DFT results

When TiNb2Ga in P4/mmm is calculated with AM05, the DOS within ~0.2 eV of EF is 0.972 states/eV per atom.